DFT results

ScAg$_{3}$As$_{2}$O$_{8}$ [C2/m, no. 12]; MS2 (remark: doubtful: it includes the strain energy of another functional's geometry); formation energy -1.38 eV/atom
Nb3Pd [Pm-3n]; SevenNet-0 (machine-learned potential); formation energy -0.18 eV/atom
Nb$_{5}$IrGa$_{2}$ [I4/mmm, no. 139]; MACE-MPA-0 (machine-learned potential); formation energy -0.25 eV/atom
ordered PdGe$_{0.5}$Si$_{0.5}$ [P2$_{1}$, no. 4]; DFT-HSE06 (remark: doubtful: it includes the strain energy of another functional's geometry); formation energy -0.46 eV/atom
RuPN [Cm, no. 8]; LAK (remark: doubtful: it includes the strain energy of another functional's geometry); formation energy -0.20 eV/atom
Mn$_{3}$Co$_{2}$ [C2/c, no. 15]; DFT-r2SCAN (remark: doubtful: a missing or small moment may come from starting with too little spin, or none); formation energy 0.40 eV/atom
MoW$_{2}$Ge [Ama2, no. 40]; DFT (LDA) (remark: doubtful: it includes the strain energy of another functional's geometry); formation energy 0.01 eV/atom
MgLa$_{2}$Cu$_{3}$Al$_{4}$ [P$\bar{4}$m2, no. 115]; DFT-r2SCAN; formation energy -0.36 eV/atom